{"formula": "Sn2SiGe3", "sg": "P3m1", "case": "(11-20) surface, 4.2 Å film, hydrogen-capped", "xc": "DFT (PBEsol)", "γ (relative to bulk and molecular H2) [J/m²]": 0.310}
{"formula": "diamond-cubic germanium", "sg": "#227", "case": "(111)-oriented surface, 16.4 Å film, hydrogen-capped", "xc": "r2SCAN meta-GGA", "remark": "doubtful: it includes the strain energy of another functional's geometry", "γ (relative to bulk and molecular H2) [J/m²]": 0.316}
{"formula": "orthorhombic SnGe2C3", "sg": "#44", "case": "(010)-oriented surface, 10.0 Å film, hydrogen-capped", "xc": "DFT (PBE)", "remark": "doubtful: it includes the strain energy of another functional's geometry", "γ (relative to bulk and molecular H2) [J/m²]": -0.328}
{"formula": "4H-carborundum", "sg": "#186", "case": "(10-10)-oriented surface, 5.4 Å film, hydrogen-capped", "xc": "DFT (PBEsol)", "remark": "doubtful: it includes the strain energy of another functional's geometry", "γ (relative to bulk and molecular H2) [J/m²]": -0.021}
{"formula": "orthorhombic Ge5Si", "sg": "#44", "case": "(100)-oriented surface, 8.0 Å film, hydrogen-capped", "xc": "DFT (PBEsol)", "γ (relative to bulk and molecular H2) [J/m²]": 0.338}
{"formula": "orthorhombic ordered Sn0.25Si0.75", "sg": "#51", "case": "(100)-oriented surface, 8.0 Å film, hydrogen-capped", "xc": "PET-MAD-S 1.6 (machine-learned potential)", "γ (relative to bulk and molecular H2) [J/m²]": 0.235}
{"formula": "monoclinic ordered Sn0.2Ge0.8", "sg": "#12", "case": "(100)-oriented surface, 6.1 Å film, hydrogen-capped", "xc": "MACE-MPA-0 (machine-learned potential)", "γ (relative to bulk and molecular H2) [J/m²]": 0.404}
{"formula": "rhombohedral ordered Sn0.25Si0.25Ge0.5", "sg": "#160", "case": "(11-20)-oriented surface, 4.1 Å film, hydrogen-capped", "xc": "WC", "remark": "doubtful: it includes the strain energy of another functional's geometry", "γ (relative to bulk and molecular H2) [J/m²]": 0.172}
{"formula": "orthorhombic ordered Sn0.5Ge0.5", "sg": "#44", "case": "(010)-oriented surface, 13.1 Å film, hydrogen-capped", "xc": "DFT (PBE)", "γ (relative to bulk and molecular H2) [J/m²]": 0.411}
{"formula": "diamond cubic Si", "sg": "Fd-3m", "case": "(111) surface, 9.4 Å film, hydrogen-capped", "xc": "RPBE", "remark": "doubtful: it includes the strain energy of another functional's geometry", "γ (relative to bulk and molecular H2) [J/m²]": 0.095}
{"formula": "orthorhombic SnSi2", "sg": "#74", "case": "(110)-oriented surface, 3.9 Å film, hydrogen-capped", "xc": "DFT (PBE)", "γ (relative to bulk and molecular H2) [J/m²]": 0.187}
{"formula": "Si3GeSn2", "sg": "P3m1", "case": "(11-20) surface, 4.1 Å film, hydrogen-capped", "xc": "DFT (PBEsol)", "γ (relative to bulk and molecular H2) [J/m²]": 0.246}